Calculated properties

gaseous ReBr3, name: rhenium tribromide by binary-encounter-Bethe (BEB) theory on G0W0 levels//ωB97X-D3(BJ) (remark: not checked against measurements) => electron-impact TICS at 70 eV 18.4 Å², electron-impact TICS at 100 eV 17.3 Å², electron-impact TICS at 200 eV 13.1 Å², electron-impact TICS at 500 eV 7.38 Å², electron-impact TICS at 1000 eV 4.41 Å²
h-BN (P63/mmc, hexagonal), carbon atom occupying a nitrogen lattice site complexed with a silicon atom occupying a boron lattice site, 0 charge state, lattice parameters fixed at experimental values by r²SCAN => 2-atom average of the B net atomic charge (Bader) at 1.9 Å from the defect center 2.13 e, 2-atom average of the N net atomic charge (Bader) at 2.2 Å from the defect center -2.27 e, 2-atom average of the N net atomic charge (Bader) at 2.6 Å from the defect center -2.22 e, 2-atom average of the B net atomic charge (Bader) at 2.7 Å from the defect center 2.22 e, 2-atom average of the N net atomic charge (Bader) at 3.1 Å from the defect center -2.22 e, 2-atom average of the B net atomic charge (Bader) at 3.3 Å from the defect center 2.23 e
amorphous In-Ga-Zn oxide (In:Ga:Zn = 1:4:1), O atom (bonded to 3 Ga; 2.77 Å from the defect) at an O vacancy holding one H (charge -1; as H on metal; the missing O was bonded to 1 In, 1 Ga and 1 Zn; nearest metals Ga at 1.7 Å, In at 2.0 Å, Zn at 2.2 Å, Ga at 3.2 Å and Ga at 3.7 Å) by r²SCAN (remark: not checked against measurements; a learned potential made the glass; metals trap two of the electrons, and in HSE06 such forms are almost never as stable as charge +1; without the cell's charged background, about 0.2 eV higher per unit of positive charge; with the core hole its sign may differ) => initial-state contribution to the O 1s binding energy shift from the average over O atoms in the defect-free film 0.43 eV, O 1s binding energy shift in the initial-state approximation, relative to the same atom without the defect 0.11 eV
Si(100)-(2×1) with the dangling bond of every dimer atom saturated by one Br, reacted MoO2Cl2 (turned into BrCl2MoO2 (with Br from the slab, on Si)), surface coverage 0.85 nm⁻² by r2SCAN on r2SCAN+rVV10 geometries (remark: other products may be lower) => ΔVL on adsorption with respect to the adsorbate-free substrate 0.09 eV
ZB GaAs, iron atom occupying a gallium lattice site, total spin moment of 5 μB in the 0 charge state and 4 μB in the -1 charge state by HISS + one-dimensional multiphonon theory with HSE06 coupling (remark: other routes probably dominate; such values missed their lab check badly, and real capture can be far faster) => direct nonradiative multiphonon hole capture cross section at T = 300 K, initial charge state -1 1.7e-15 cm²
SiI3OCH(CH2N(CH3)2)(CH3) adsorbed on Ni/Si-terminated NiSi(010) (axes b < a < c) by rev-vdW-DF2 (remark: the surface itself rearranges) => adsorption zero-point energy difference, adsorbed minus free state 0.04 eV, Bader charge on the adsorbate (net) -0.07 e, work function shift on adsorption at 1 adsorbate per 1.73 nm² -0.86 eV, maximum harmonic vibrational wavenumber of the adsorbate 3032 cm^-1
Pd2Si (P-62m, hexagonal), vacancy-mediated migration of niobium, substituting for Pd, as a complex with a vacant Pd site by RPBE on r2SCAN geometries (remark: not checked against measurements; activation energies built on it missed their lab check) => in-plane migration barrier, (001) plane 1.65 eV, peak energy of the highest impurity–vacancy exchange step, measured from the most strongly bound impurity–vacancy pair 1.65 eV
amorphous oxide of In and Zn in the atomic ratio 1:5, O atom (neighbours Zn at 1.98 Å (which has 4 O), Zn at 2.05 Å (4 O), Zn at 2.05 Å (4 O), In at 2.22 Å (5 O); 2.46 Å from the defect) at an O vacancy (charge +2; the missing O was bonded to 1 In and 3 Zn; nearest metals Zn at 2.2 Å, In at 2.3 Å, Zn at 2.3 Å, Zn at 2.5 Å and Zn at 3.3 Å) by LAK on r2SCAN geometries (remark: such values missed their lab check; a learned potential made the glass) => ¹⁷O quadrupolar coupling constant C_Q -1.22 MHz, asymmetry parameter η of the electric field gradient tensor 0.73
step Si2H6* + Cl* → SiH3SiH2* + HCl* on Si-terminated TaSi2(10-12) at a pre-existing Cl coverage of 9.2 per nm², surface cell area 1.53 nm² by harmonic transition-state theory on optB88-vdW//rev-vdW-DF2 (remark: the same calculation in rev-vdW-DF2 missed its lab check on clean surfaces' barriers; the surface itself rearranges; the layer rearranges into a higher form than its reference, and a lower one may exist; the layer has a lower arrangement that the search missed; the barrier may be too high, as the path starts above the reactants' lowest state; may include a further rebuilding of the surface; the layer is metastable) => base-10 logarithm of the per-site reverse rate constant in s⁻¹ at 300 °C and unit coverages -7.1
grain boundary diffusion of Br along the Σ5 (310)[001] symmetric tilt grain boundary in fcc Rh by GGA-PBEsol (remark: the same calculation in r2SCAN missed its lab check) => segregation energy relative to the most stable site in bulk Rh (negative = favourable) -1.45 eV
4H-SiC, arsenic atom occupying a silicon lattice site complexed with a beryllium atom occupying a silicon lattice site, 4H polytype, charge 0, spin 1/2, on the hexagonal site of Si and the quasi-cubic site of Si, about C1 symmetry, nucleus: Si with 4 C at 1.86 to 1.90 Å, 1.86 Å from the atom with the most spin, the 2nd highest in isotropic coupling's size of 3 such by HSE (remark: the isotropic part lacks core polarization) => Fermi-contact hyperfine coupling a for silicon-29 26.3 MHz, anisotropic HF interaction constant b for ²⁹Si (defined by A∥ = a + 2b) 0.82 MHz
MgO (Fm-3m, cubic), mercury atom occupying a magnesium lattice site, total spin moment of 1 μB in the +1 charge state and 0 μB in the 0 charge state by DD-r2SCAN (remark: such values missed their lab check) => photoluminescence linewidth at 0 K for recombination of a conduction-band electron with the defect in charge state +1 0.73 eV, emission bandwidth at 0 K for hole capture by a center of charge 0 0.62 eV
zircon-type HfSiO4, copper atom occupying a silicon lattice site by r²SCAN => minimum Cu–O interatomic distance in charge state -1 1.81 Å, Cu off-site displacement, q = -1 0.00 Å, minimum Cu–O interatomic distance in charge state -2 1.84 Å, Cu off-site displacement, q = -2 0.05 Å, minimum Cu–O interatomic distance in charge state -3 1.87 Å, Cu off-site displacement, q = -3 0.06 Å
reaction Cu(P(CH3)3)(Cp)* → Cu(cyclo[CCHCHCHCH])(P(CH3)3)* + H* on Al-terminated θ-CuAl2(001) precovered with 6.6 CH3 per nm², surface cell area 1.83 nm² by r2SCAN+rVV10//rev-vdW-DF2 (remark: the same calculation in rev-vdW-DF2 missed its lab check on clean surfaces' barriers; the surface itself rearranges; the layer rearranges into a higher form than its reference, and a lower one may exist) => ETS − EIS, with the adsorbed reactant as initial state 1.06 eV
amorphous InGaZnO4 (cooled at 270 K/ps), In atom (neighbours O at 2.09, 2.15, 2.17 and 2.19 Å; nearest metal Zn at 2.97 Å; 2.38 Å from the defect) at an O vacancy holding one H (charge 0; as H on metal; the missing O was bonded to 1 In, 1 Ga and 2 Zn; nearest metals Ga at 1.8 Å, Zn at 1.9 Å, Zn at 2.2 Å, In at 2.4 Å and Zn at 3.4 Å) by LAK on r2SCAN geometries (remark: a learned potential made the glass; it may ionize in a larger cell; this form is never the stable one in HSE06) => integrated s spin density within the atom's PAW sphere 0.045 electrons, np↑ − np↓ within the atomic PAW sphere 0.030 electrons, d spin density integrated over the atom's PAW sphere 0.008 electrons
WF6 adsorbate on non-crystalline Ta2O5 with an areal density of 4.7 OH groups per nm², 0.79 intact molecules per nm² by HSE06-D3//r2SCAN+rVV10 (remark: not checked against measurements; one small patch, and a learned potential made the glass; the surface is metastable, as it has a lower form) => Ead (negative values indicate attraction to the surface) -1.23 eV